{"formula": "LaLuRh6B4", "sg": "P6/mmm", "case": "neutral Lu-on-Rh antisite, 36-atom cell, from the pure elements", "xc": "PBE", "E_f [eV]": 1.61}
{"formula": "ordered Mg2Ge0.5Si0.5O4", "sg": "P3m1", "case": "neutral interstitial germanium, 28-atom supercell, elemental reference states", "xc": "LDA", "remark": "doubtful: it includes the strain energy of another functional's geometry", "E_f [eV]": 3.81}
{"formula": "AlGa4InN6", "sg": "P3m1", "case": "neutral nitrogen monovacancy (site 4 of 6), 36-atom supercell, elemental reference states", "xc": "PBE", "remark": "doubtful: it includes the strain energy of another functional's geometry", "E_f [eV]": 3.44}
{"formula": "Ga3P2As", "sg": "Cm", "case": "neutral P-on-As antisite (site 2 of 2), 36-atom cell, from the pure elements", "xc": "r²SCAN", "E_f [eV]": -0.14}